r2SCAN+rVV10 predicts that the (0001) surface of GeAsTe3 in P-31m (ending in 3 Te over Ge) has a cleavage energy Ecl of 19.1 meV/Å² and a scalar surface stress ½ Tr f (positive if tensile) of 0.2 N/m.
r2SCAN+rVV10 predicts that the (0001) Ga2Mn2S5 surface in #164 (outermost layer S, subsurface Ga) has a cleavage energy Ecl of 16.9 meV/Å² and a scalar surface stress ½ Tr f (positive if tensile) of 0.1 N/m.